Relaxed structures from a DFT study of F on C's site in SiC (F-43m)

They can include metastable forms and reference structures, such as a clean host or a free molecule. Learned potentials proposed many of the starting structures, and made any amorphous part.

A periodic cell (C107FSi108, charge +1), relaxed in HSE06:
216
Lattice="0 13.0701 0 -13.0701 0 0 0 0 13.0701" pbc="T T T"
Si -10.902 2.173 0.013
Si -6.545 2.189 0
Si -2.132 2.167 0.04
Si -13.059 4.36 0.01
Si -8.738 4.357 0.015
Si -10.892 6.54 0.005
Si -2.18 6.534 -0.001
Si -8.708 8.711 0
Si 0 8.713 0.004
Si -10.888 10.886 0.005
Si -2.177 10.883 0.007
Si -13.06 13.057 0.013
Si -8.718 13.067 0.003
Si -4.342 13.063 0.007
C -11.983 1.083 1.102
C -7.621 1.088 1.083
C -3.262 1.088 1.094
C -9.814 3.265 1.1
C -5.447 3.263 1.083
C -1.071 3.27 1.107
C -7.624 5.438 1.081
C -3.276 5.439 1.075
C -11.977 5.45 1.095
C -9.798 7.625 1.09
C -5.45 7.603 1.068
C -1.093 7.624 1.088
C -11.98 9.8 1.092
C -7.619 9.802 1.087
C -3.273 9.797 1.088
C -9.8 11.977 1.093
C -5.446 11.987 1.083
C -1.091 11.975 1.095
Si -6.535 0.003 2.179
Si -13.063 2.175 2.192
Si -8.713 2.178 2.179
Si -4.358 2.177 2.181
Si -10.892 4.358 2.185
Si -6.536 4.355 2.176
Si -2.181 4.357 2.177
Si -8.708 6.535 2.175
Si -4.36 6.53 2.17
Si 0 6.539 2.177
Si -10.888 8.714 2.179
Si -6.534 8.705 2.17
Si -2.181 8.713 2.178
Si -13.068 10.888 2.182
Si -8.709 10.89 2.18
Si -4.357 10.891 2.179
Si -10.888 13.065 2.184
Si -2.177 13.063 2.187
C -9.797 1.087 3.268
C -5.446 1.092 3.269
C -1.093 1.087 3.273
C -11.977 3.268 3.267
C -7.622 3.268 3.267
C -3.269 3.268 3.267
C -9.797 5.448 3.266
C -5.446 5.444 3.265
C -1.093 5.449 3.262
C -11.98 7.627 3.265
C -7.619 7.622 3.266
C -3.273 7.623 3.262
C -9.798 9.803 3.267
C -5.448 9.803 3.267
C -1.093 9.803 3.267
C -11.98 11.978 3.27
C -7.619 11.983 3.269
C -3.273 11.982 3.273
Si -13.063 4.361 4.343
Si -2.177 6.542 4.348
Si -8.708 0 4.359
Si -4.36 0.005 4.365
Si -10.892 2.177 4.35
Si -6.536 2.18 4.358
Si -2.181 2.178 4.358
Si -8.713 4.357 4.356
Si -4.358 4.358 4.354
Si -10.888 6.54 4.351
Si -6.535 6.532 4.356
Si -13.068 8.717 4.353
Si -8.709 8.715 4.355
Si -4.357 8.714 4.356
Si -10.888 10.891 4.356
Si -6.534 10.9 4.365
Si -2.181 10.892 4.357
Si 0 13.066 4.357
C -11.977 1.085 5.44
C -9.814 3.271 5.435
C -1.07 3.265 5.428
C -3.262 5.447 5.441
C -11.983 5.452 5.433
C -9.8 7.628 5.442
C -1.091 7.63 5.44
C -11.98 9.805 5.443
C -7.619 9.804 5.448
C -3.273 9.808 5.447
C -9.798 11.98 5.445
C -1.093 11.982 5.447
C -7.624 1.098 5.453
C -3.276 1.096 5.459
C -5.447 3.272 5.452
C -7.621 5.447 5.452
C -5.446 7.618 5.452
C -5.45 12.002 5.467
Si -2.18 0.001 6.536
Si -13.059 2.175 6.525
Si -8.738 2.178 6.52
Si -4.363 2.194 6.547
Si -6.545 4.346 6.535
Si -10.902 4.362 6.522
Si -2.132 4.368 6.495
Si -13.06 6.548 6.522
Si -8.718 6.538 6.532
Si -4.342 6.542 6.528
Si -10.888 8.719 6.53
Si -6.535 8.715 6.538
Si -2.177 8.722 6.528
Si -8.708 10.895 6.535
Si -4.36 10.9 6.54
Si 0 10.893 6.531
Si -10.892 13.065 6.53
Si -6.54 0.033 6.568
C -9.811 1.087 7.622
C -1.074 1.082 7.617
C -11.981 3.268 7.618
C -7.683 3.292 7.598
C -3.206 3.272 7.586
C -9.829 5.461 7.609
C -1.073 5.456 7.614
C -11.983 7.637 7.618
C -7.621 7.618 7.623
C -3.262 7.629 7.623
C -9.797 9.804 7.622
C -5.446 9.805 7.627
C -1.093 9.808 7.621
C -11.977 11.975 7.62
C -7.624 11.989 7.632
C -3.276 11.995 7.631
C -5.463 1.169 7.704
C -5.435 5.412 7.658
Si -4.133 4.486 8.585
Si -4.363 0.012 8.729
Si -10.898 2.175 8.71
Si -2.133 2.171 8.706
Si -13.057 4.363 8.707
Si -8.76 4.376 8.694
Si -10.902 6.548 8.708
Si -6.545 6.535 8.724
Si -2.132 6.575 8.702
Si -13.063 8.727 8.709
Si -8.713 8.714 8.713
Si -4.358 8.716 8.712
Si -10.892 10.886 8.712
Si -6.536 10.894 8.715
Si -2.181 10.893 8.713
Si -13.059 13.06 8.71
Si -8.738 13.055 8.713
Si -6.705 2.232 8.766
C -11.981 1.083 9.803
C -7.683 1.063 9.827
C -3.206 1.051 9.807
C -9.814 3.268 9.802
F -4.597 3.267 9.803
C -1.073 3.268 9.802
C -11.981 5.452 9.802
C -7.683 5.472 9.778
C -3.206 5.484 9.798
C -9.814 7.635 9.8
C -5.447 7.618 9.798
C -1.07 7.642 9.805
C -11.977 9.803 9.802
C -7.622 9.803 9.802
C -3.269 9.803 9.802
C -9.814 11.97 9.805
C -5.447 11.987 9.807
C -1.071 11.963 9.8
Si -6.705 4.304 10.839
Si -6.545 0 10.881
Si -13.057 2.172 10.898
Si -8.76 2.159 10.911
Si -10.898 4.36 10.895
Si -2.133 4.364 10.899
Si -13.059 6.545 10.895
Si -8.738 6.55 10.892
Si -4.363 6.523 10.876
Si -10.892 8.72 10.893
Si -6.536 8.712 10.89
Si -2.181 8.712 10.892
Si -13.063 10.878 10.895
Si -8.713 10.891 10.892
Si -4.358 10.889 10.893
Si -2.132 13.03 10.903
Si -10.902 13.057 10.897
Si -4.133 2.05 11.02
C -5.435 1.123 11.947
C -5.463 5.367 11.901
C -9.829 1.074 11.996
C -1.073 1.079 11.991
C -7.683 3.243 12.007
C -11.981 3.267 11.987
C -3.206 3.263 12.019
C -9.811 5.449 11.983
C -1.074 5.453 11.988
C -11.977 7.63 11.985
C -7.624 7.617 11.973
C -3.276 7.611 11.974
C -9.797 9.802 11.983
C -5.446 9.801 11.978
C -1.093 9.797 11.984
C -11.983 11.968 11.987
C -7.621 11.987 11.982
C -3.262 11.976 11.982
Si -6.54 6.502 13.037
Si -4.363 4.341 13.058
Si -4.36 8.705 13.065
Si -6.535 10.891 13.067

A periodic cell (C107FSi108, charge +3), relaxed in HSE06:
216
Lattice="0 13.0701 0 -13.0701 0 0 0 0 13.0701" pbc="T T T"
Si -8.716 0 0
Si -10.892 2.175 0
Si -6.537 2.177 0.004
Si -2.17 2.17 0.009
Si -13.064 4.353 0.005
Si -8.714 4.355 0.004
Si -4.353 4.354 0.011
Si -10.896 6.54 0.005
Si -6.537 6.539 0.011
Si -2.176 6.538 0.006
Si -8.721 8.722 0.009
Si -4.353 8.716 0.006
Si 0 8.717 0.002
Si -10.894 10.894 0.003
Si -6.538 10.897 0.005
Si -2.175 10.892 0.002
Si -13.067 13.067 0.003
Si -4.352 13.065 0.005
C -11.98 1.089 1.089
C -7.624 1.089 1.087
C -3.267 1.088 1.09
C -9.803 3.268 1.087
C -5.445 3.266 1.089
C -1.088 3.267 1.09
C -11.981 5.447 1.089
C -7.625 5.446 1.089
C -3.266 5.446 1.089
C -9.803 7.625 1.09
C -5.446 7.626 1.089
C -1.089 7.625 1.089
C -11.981 9.803 1.09
C -7.624 9.804 1.09
C -3.267 9.802 1.089
C -9.802 11.981 1.089
C -5.445 11.981 1.089
C -1.089 11.981 1.09
Si -8.721 2.171 2.169
Si -4.353 2.176 2.174
Si 0.001 2.175 2.178
Si -10.897 4.353 2.173
Si -6.537 4.355 2.169
Si -2.175 4.355 2.175
Si -13.068 6.538 2.176
Si -8.715 6.539 2.174
Si -4.353 6.539 2.171
Si -10.894 8.717 2.179
Si -6.536 8.717 2.175
Si -2.173 8.718 2.175
Si -8.717 10.893 2.178
Si -4.353 10.894 2.176
Si 0.001 10.893 2.177
Si -10.894 13.067 2.176
Si -6.538 13.065 2.173
Si -2.175 13.068 2.179
C -9.804 1.088 3.266
C -5.44 1.084 3.262
C -1.09 1.09 3.269
C -11.982 3.267 3.266
C -7.626 3.265 3.263
C -3.268 3.269 3.269
C -5.446 5.445 3.263
C -1.088 5.443 3.267
C -9.807 5.451 3.262
C -11.981 7.625 3.268
C -7.623 7.623 3.269
C -3.268 7.624 3.267
C -9.802 9.801 3.269
C -5.449 9.803 3.267
C -1.089 9.803 3.267
C -11.981 11.981 3.267
C -7.624 11.98 3.266
C -3.267 11.981 3.268
Si -6.551 2.144 4.321
Si -10.9 2.17 4.348
Si -8.748 4.34 4.321
Si -4.355 4.362 4.331
Si -6.53 6.537 4.331
Si -2.159 6.546 4.337
Si -4.346 8.733 4.337
Si -8.721 13.061 4.348
Si -2.176 2.176 4.354
Si -13.067 4.355 4.353
Si -10.897 6.538 4.354
Si -13.066 8.718 4.352
Si -8.715 8.716 4.354
Si -10.894 10.892 4.353
Si -6.536 10.895 4.353
Si -2.173 10.895 4.352
Si -4.353 13.064 4.354
Si 0 13.068 4.353
C -11.982 1.088 5.445
C -7.626 1.085 5.443
C -3.269 1.092 5.447
C -9.807 3.266 5.443
C -5.436 3.263 5.441
C -1.091 3.269 5.447
C -11.981 5.446 5.444
C -3.271 5.438 5.45
C -7.628 5.456 5.441
C -9.8 7.623 5.447
C -5.454 7.62 5.45
C -1.088 7.624 5.446
C -11.981 9.802 5.445
C -7.623 9.801 5.447
C -3.268 9.803 5.446
C -9.803 11.98 5.445
C -5.446 11.981 5.444
C -1.089 11.981 5.445
Si -6.732 4.159 6.326
Si -4.238 6.654 6.417
Si -8.745 2.146 6.515
Si -4.359 2.15 6.537
Si -13.065 2.176 6.531
Si -10.903 4.354 6.531
Si -2.152 4.362 6.533
Si -13.063 6.539 6.531
Si -8.742 6.533 6.537
Si -10.897 8.716 6.532
Si -6.53 8.74 6.533
Si -2.159 8.733 6.524
Si -13.068 10.894 6.532
Si -8.715 10.896 6.531
Si -4.353 10.899 6.531
Si -10.896 13.065 6.53
Si -6.537 13.059 6.531
Si -2.176 13.064 6.532
F -5.32 5.571 7.499
C -9.804 1.087 7.628
C -5.445 1.083 7.623
C -1.084 1.084 7.619
C -11.981 3.266 7.624
C -7.619 3.273 7.633
C -3.263 3.263 7.614
C -9.808 5.447 7.623
C -1.084 5.445 7.625
C -11.981 7.626 7.624
C -7.628 7.629 7.614
C -3.271 7.62 7.632
C -9.807 9.808 7.619
C -5.446 9.807 7.625
C -1.088 9.803 7.627
C -11.981 11.981 7.623
C -7.625 11.981 7.624
C -3.266 11.981 7.624
Si -2.143 2.144 8.73
Si -10.895 2.177 8.715
Si -6.529 2.152 8.708
Si -13.061 4.355 8.715
Si -8.74 4.362 8.708
Si -10.903 6.539 8.716
Si -2.152 6.537 8.709
Si -13.067 8.717 8.715
Si -8.748 8.749 8.73
Si -4.355 8.74 8.709
Si -10.897 10.897 8.717
Si -6.537 10.901 8.715
Si -2.175 10.895 8.715
Si -13.064 13.065 8.717
Si -8.714 13.066 8.715
Si -4.353 13.059 8.716
Si -4.148 4.16 8.91
Si -6.732 6.744 8.911
C -11.979 1.089 9.802
C -7.621 1.094 9.799
C -3.265 1.085 9.804
C -9.798 3.271 9.799
C -5.454 3.273 9.797
C -1.084 3.265 9.805
C -11.981 5.446 9.804
C -7.619 5.437 9.797
C -3.263 5.456 9.807
C -9.807 7.627 9.804
C -5.436 7.629 9.807
C -1.091 7.623 9.802
C -11.982 9.804 9.803
C -7.626 9.807 9.805
C -3.268 9.801 9.802
C -9.803 11.983 9.802
C -5.446 11.981 9.804
C -1.088 11.98 9.803
Si -10.892 0 10.895
Si -4.337 2.146 10.924
Si -13.061 2.171 10.899
Si -8.714 2.178 10.893
Si -2.143 4.34 10.926
Si -10.895 4.355 10.893
Si -6.529 4.362 10.919
Si -13.065 6.539 10.894
Si -4.359 6.533 10.92
Si -8.745 6.555 10.924
Si -10.9 8.722 10.9
Si -6.551 8.749 10.926
Si -2.176 8.716 10.894
Si -8.721 10.901 10.899
Si -4.353 10.896 10.894
Si 0.001 10.893 10.895
Si -6.537 13.066 10.893
Si -2.17 13.061 10.9
C -9.8 1.092 11.978
C -5.45 1.087 11.983
C -1.087 1.088 11.982
C -11.979 3.268 11.981
C -7.621 3.271 11.976
C -3.265 3.266 11.985
C -9.804 5.442 11.983
C -5.445 5.447 11.987
C -1.084 5.451 11.986
C -11.982 7.625 11.982
C -7.626 7.627 11.985
C -3.269 7.623 11.978
C -9.804 9.804 11.982
C -5.44 9.808 11.986
C -1.09 9.801 11.98
C -11.98 11.981 11.981
C -7.624 11.983 11.981
C -3.267 11.98 11.982

A periodic cell (C107FSi108, charge +3), relaxed in HSE06:
216
Lattice="0 13.0701 0 -13.0701 0 0 0 0 13.0701" pbc="T T T"
Si -8.714 -0.001 0
Si -10.895 2.177 0
Si -6.529 2.184 0.026
Si -2.142 2.162 0.034
Si -13.065 4.36 0.001
Si -8.745 4.377 0.031
Si -4.359 4.354 0.028
Si -10.9 6.544 0.007
Si -2.175 6.538 0.001
Si -6.551 6.571 0.034
Si -8.721 8.723 0.007
Si -4.353 8.718 0.001
Si 0.001 8.714 0.003
Si -10.891 10.892 0.002
Si -6.536 10.888 0
Si -2.169 10.883 0.007
Si -4.336 13.038 0.031
Si -13.06 13.062 0.007
C -11.978 1.089 1.088
C -7.62 1.093 1.084
C -3.264 1.088 1.092
C -9.804 3.264 1.09
C -5.445 3.268 1.094
C -1.083 3.273 1.093
C -11.981 5.447 1.089
C -7.625 5.449 1.092
C -3.268 5.445 1.086
C -9.803 7.626 1.089
C -5.44 7.63 1.093
C -1.09 7.623 1.088
C -11.98 9.803 1.088
C -7.623 9.805 1.088
C -3.266 9.802 1.089
C -9.8 11.983 1.086
C -5.449 11.979 1.09
C -1.087 11.98 1.089
Si -6.536 -0.001 2.181
Si -13.064 2.175 2.183
Si -8.714 2.177 2.181
Si -4.352 2.176 2.189
Si -10.896 4.361 2.182
Si -6.537 4.361 2.189
Si -2.175 4.36 2.183
Si -8.721 6.544 2.186
Si -4.353 6.538 2.183
Si 0 6.538 2.18
Si -10.894 8.716 2.18
Si -6.538 8.719 2.183
Si -2.175 8.713 2.18
Si -13.067 10.889 2.18
Si -8.716 10.892 2.178
Si -4.351 10.887 2.182
Si -10.891 13.067 2.178
Si -2.169 13.062 2.186
C -9.802 1.089 3.264
C -5.445 1.088 3.266
C -1.087 1.089 3.268
C -11.98 3.268 3.267
C -7.625 3.268 3.266
C -3.266 3.268 3.267
C -9.803 5.447 3.268
C -5.445 5.447 3.267
C -1.089 5.446 3.267
C -11.981 7.625 3.267
C -7.624 7.626 3.268
C -3.266 7.624 3.267
C -9.802 9.803 3.266
C -5.445 9.803 3.267
C -1.088 9.802 3.267
C -11.98 11.981 3.266
C -7.623 11.981 3.264
C -3.266 11.98 3.268
Si -6.537 2.176 4.347
Si -4.353 4.36 4.348
Si -8.721 13.062 4.347
Si -10.897 2.175 4.35
Si -2.174 2.177 4.353
Si -13.068 4.36 4.354
Si -8.715 4.36 4.351
Si -10.893 6.538 4.356
Si -6.536 6.539 4.353
Si -2.173 6.54 4.352
Si -13.069 8.715 4.355
Si -8.716 8.714 4.355
Si -4.353 8.715 4.354
Si -10.894 10.889 4.353
Si -6.538 10.886 4.35
Si -2.175 10.89 4.356
Si -4.353 13.068 4.351
Si 0.001 13.067 4.355
C -11.981 1.089 5.444
C -7.626 1.087 5.44
C -3.268 1.09 5.447
C -9.807 3.273 5.44
C -5.446 3.267 5.44
C -1.088 3.265 5.444
C -11.981 5.446 5.445
C -7.623 5.445 5.447
C -3.267 5.446 5.444
C -9.801 7.623 5.446
C -5.448 7.625 5.444
C -1.089 7.624 5.445
C -11.981 9.802 5.445
C -7.624 9.802 5.444
C -3.266 9.803 5.445
C -9.803 11.98 5.443
C -5.44 11.976 5.44
C -1.09 11.982 5.446
Si -13.067 2.177 6.531
Si -8.748 2.162 6.499
Si -4.355 2.183 6.508
Si -10.897 4.36 6.532
Si -6.53 4.358 6.508
Si -2.158 4.368 6.515
Si -13.066 6.54 6.529
Si -8.715 6.538 6.532
Si -4.345 6.555 6.515
Si -10.893 8.713 6.531
Si -6.536 8.716 6.531
Si -2.173 8.717 6.529
Si -8.721 10.883 6.525
Si -4.353 10.886 6.532
Si 0 10.89 6.531
Si -6.551 13.035 6.499
Si -10.9 13.062 6.525
Si -2.175 13.068 6.532
C -9.806 1.088 7.62
C -5.435 1.085 7.619
C -1.09 1.09 7.624
C -11.981 3.268 7.622
C -7.628 3.277 7.619
C -3.271 3.26 7.627
C -9.8 5.445 7.625
C -5.453 5.442 7.627
C -1.088 5.446 7.624
C -11.981 7.624 7.623
C -7.623 7.623 7.624
C -3.267 7.625 7.624
C -9.803 9.802 7.622
C -5.445 9.802 7.622
C -1.089 9.803 7.623
C -11.981 11.98 7.622
C -7.625 11.977 7.62
C -3.268 11.984 7.625
Si -6.732 1.981 8.504
Si -4.238 4.475 8.594
Si -10.902 2.176 8.709
Si -2.152 2.183 8.711
Si -13.062 4.36 8.709
Si -8.741 4.354 8.715
Si -10.897 6.538 8.709
Si -6.53 6.561 8.711
Si -2.158 6.555 8.702
Si -13.068 8.715 8.709
Si -8.715 8.718 8.709
Si -4.353 8.721 8.709
Si -10.896 10.887 8.708
Si -6.537 10.881 8.709
Si -2.175 10.886 8.709
Si -8.745 13.038 8.692
Si -4.359 13.042 8.715
Si -13.065 13.068 8.709
F -5.32 3.393 9.676
C -11.98 1.088 9.801
C -7.618 1.095 9.81
C -3.262 1.085 9.792
C -9.808 3.268 9.801
C -1.084 3.267 9.802
C -11.981 5.447 9.802
C -3.271 5.442 9.809
C -7.628 5.451 9.792
C -9.807 7.63 9.796
C -5.446 7.629 9.802
C -1.088 7.625 9.804
C -11.98 9.803 9.801
C -7.625 9.803 9.801
C -3.266 9.802 9.802
C -9.804 11.979 9.806
C -5.445 11.975 9.801
C -1.083 11.976 9.796
Si -10.895 -0.001 10.893
Si -13.06 2.176 10.893
Si -8.74 2.184 10.885
Si -10.902 4.361 10.893
Si -2.152 4.358 10.886
Si -13.067 6.539 10.892
Si -8.748 6.571 10.907
Si -4.355 6.561 10.886
Si -10.897 8.719 10.894
Si -6.537 8.723 10.893
Si -2.174 8.716 10.892
Si -13.064 10.886 10.894
Si -8.714 10.888 10.893
Si -4.352 10.881 10.893
Si -6.529 13.043 10.885
Si -2.142 13.035 10.907
Si -4.148 1.981 11.088
Si -6.732 4.565 11.088
C -9.797 1.093 11.977
C -5.454 1.095 11.975
C -1.084 1.087 11.982
C -11.98 3.268 11.981
C -7.618 3.259 11.975
C -3.262 3.277 11.984
C -9.806 5.449 11.982
C -1.09 5.445 11.979
C -5.435 5.451 11.984
C -11.981 7.626 11.98
C -7.626 7.629 11.982
C -3.268 7.623 11.979
C -9.802 9.805 11.98
C -5.445 9.803 11.981
C -1.087 9.802 11.98
C -11.978 11.981 11.98
C -7.62 11.986 11.977
C -3.264 11.977 11.982

A periodic cell (C107FSi108, charge +2, net moment 1 μB), relaxed in HSE06:
216
Lattice="0 13.0701 0 -13.0701 0 0 0 0 13.0701" pbc="T T T"
Si -8.709 -0.001 0
Si -10.891 2.177 0.001
Si -6.526 2.175 0.018
Si -2.154 2.169 0.018
Si -13.062 4.358 0.002
Si -8.735 4.369 0.026
Si -4.347 4.353 0.018
Si -10.894 6.541 0.005
Si -2.172 6.537 0
Si -6.542 6.563 0.026
Si -13.065 8.715 0.001
Si -8.714 8.721 0.005
Si -4.349 8.718 0.001
Si -10.888 10.892 0.001
Si -6.531 10.889 0.002
Si -2.168 10.888 0.004
Si -13.06 13.066 0.004
Si -4.342 13.051 0.018
C -11.975 1.089 1.089
C -7.618 1.09 1.087
C -3.261 1.088 1.091
C -9.803 3.265 1.094
C -5.441 3.268 1.09
C -1.08 3.27 1.092
C -11.977 5.447 1.089
C -7.621 5.448 1.092
C -3.263 5.446 1.087
C -9.798 7.626 1.089
C -5.437 7.63 1.094
C -1.085 7.624 1.087
C -11.976 9.803 1.088
C -7.62 9.804 1.089
C -3.261 9.803 1.089
C -9.797 11.982 1.087
C -5.442 11.978 1.092
C -1.083 11.981 1.089
Si -13.062 2.176 2.18
Si -8.71 2.176 2.181
Si -4.348 2.176 2.183
Si -10.892 4.36 2.182
Si -6.531 4.359 2.184
Si -2.17 4.358 2.18
Si -13.064 6.538 2.178
Si -8.714 6.541 2.184
Si -4.349 6.537 2.181
Si -10.889 8.716 2.179
Si -6.533 8.719 2.182
Si -2.171 8.715 2.177
Si -13.064 10.891 2.179
Si -8.711 10.892 2.178
Si -4.349 10.889 2.18
Si -10.888 13.068 2.177
Si -6.531 13.068 2.18
Si -2.168 13.066 2.182
C -9.798 1.089 3.265
C -5.441 1.089 3.266
C -1.083 1.089 3.267
C -11.976 3.268 3.266
C -7.62 3.268 3.266
C -3.261 3.268 3.266
C -9.798 5.447 3.267
C -5.441 5.447 3.266
C -1.083 5.447 3.266
C -11.976 7.625 3.266
C -7.62 7.626 3.267
C -3.261 7.626 3.265
C -9.798 9.803 3.266
C -5.44 9.803 3.266
C -1.084 9.803 3.266
C -11.976 11.981 3.266
C -7.62 11.98 3.265
C -3.261 11.981 3.267
Si -6.532 2.176 4.348
Si -4.349 4.359 4.348
Si -2.167 6.541 4.349
Si -8.714 13.064 4.349
Si -10.892 2.175 4.351
Si -2.171 2.177 4.351
Si -13.06 4.36 4.351
Si -8.71 4.359 4.351
Si -10.887 6.538 4.355
Si -6.532 6.538 4.351
Si -13.063 8.716 4.354
Si -8.711 8.714 4.355
Si -4.348 8.719 4.351
Si -10.889 10.89 4.354
Si -6.533 10.887 4.351
Si -2.171 10.892 4.354
Si -13.065 13.068 4.354
Si -4.349 13.068 4.351
C -11.977 1.089 5.444
C -7.62 1.088 5.44
C -3.263 1.09 5.445
C -9.802 3.271 5.44
C -5.441 3.268 5.443
C -1.078 3.265 5.439
C -11.975 5.447 5.444
C -7.619 5.446 5.446
C -3.26 5.448 5.44
C -9.796 7.624 5.446
C -5.444 7.63 5.44
C -1.083 7.626 5.444
C -11.976 9.803 5.444
C -7.62 9.802 5.444
C -3.261 9.804 5.444
C -9.798 11.98 5.444
C -5.437 11.976 5.439
C -1.085 11.982 5.445
Si -2.172 -0.001 6.533
Si -13.061 2.176 6.532
Si -8.735 2.164 6.508
Si -4.351 2.179 6.513
Si -10.891 4.359 6.532
Si -6.53 4.357 6.513
Si -2.146 4.369 6.507
Si -13.058 6.541 6.528
Si -8.709 6.537 6.533
Si -4.337 6.562 6.508
Si -10.887 8.714 6.531
Si -6.532 8.718 6.532
Si -2.167 8.721 6.528
Si -13.064 10.892 6.531
Si -8.714 10.886 6.528
Si -4.349 10.888 6.532
Si -6.542 13.043 6.507
Si -10.894 13.064 6.528
C -9.802 1.088 7.622
C -5.429 1.08 7.614
C -1.085 1.09 7.624
C -11.976 3.268 7.622
C -7.626 3.28 7.616
C -3.253 3.256 7.614
C -9.797 5.446 7.624
C -1.08 5.448 7.622
C -5.452 5.453 7.617
C -11.975 7.626 7.623
C -7.619 7.624 7.624
C -3.26 7.629 7.622
C -9.798 9.802 7.623
C -5.441 9.803 7.622
C -1.083 9.804 7.623
C -11.977 11.98 7.623
C -7.621 11.977 7.622
C -3.263 11.982 7.624
Si -6.723 1.984 8.519
Si -4.157 4.55 8.519
Si -10.894 2.176 8.71
Si -2.154 2.175 8.716
Si -13.058 4.359 8.711
Si -8.729 4.357 8.712
Si -10.891 6.538 8.711
Si -6.53 6.557 8.712
Si -2.146 6.563 8.7
Si -13.06 8.719 8.71
Si -8.71 8.718 8.711
Si -4.349 8.722 8.71
Si -10.892 10.887 8.71
Si -6.531 10.886 8.711
Si -2.17 10.889 8.711
Si -8.735 13.043 8.7
Si -13.062 13.068 8.711
Si -4.347 13.051 8.716
C -11.976 1.089 9.802
C -7.628 1.08 9.813
C -3.257 1.084 9.8
C -9.799 3.268 9.801
C -1.082 3.268 9.802
C -11.976 5.447 9.802
C -7.626 5.453 9.79
C -3.253 5.455 9.813
C -9.802 7.63 9.799
C -5.441 7.626 9.801
C -1.078 7.63 9.805
C -11.976 9.803 9.802
C -7.62 9.803 9.802
C -3.261 9.803 9.802
C -9.803 11.976 9.805
C -5.441 11.979 9.802
C -1.08 11.978 9.8
F -5.262 3.092 9.978
Si -13.059 2.176 10.894
Si -8.729 2.179 10.891
Si -10.894 4.359 10.893
Si -2.154 4.353 10.895
Si -13.061 6.537 10.893
Si -8.735 6.562 10.905
Si -4.351 6.556 10.891
Si -10.892 8.719 10.894
Si -6.532 8.722 10.893
Si -2.171 8.718 10.893
Si -13.062 10.889 10.893
Si -8.71 10.888 10.893
Si -4.348 10.886 10.894
Si -10.891 13.068 10.893
Si -6.526 13.051 10.895
Si -2.154 13.051 10.901
Si -4.229 2.056 11.013
Si -6.723 4.55 11.086
C -9.797 1.09 11.979
C -5.442 1.084 11.985
C -1.081 1.088 11.981
C -11.976 3.268 11.981
C -7.628 3.256 11.989
C -3.257 3.27 11.985
C -9.802 5.448 11.982
C -1.085 5.446 11.98
C -5.429 5.455 11.989
C -11.977 7.626 11.981
C -7.62 7.629 11.982
C -3.263 7.624 11.979
C -9.798 9.804 11.981
C -5.441 9.803 11.981
C -1.083 9.803 11.981
C -11.975 11.981 11.981
C -7.618 11.982 11.98
C -3.261 11.978 11.981
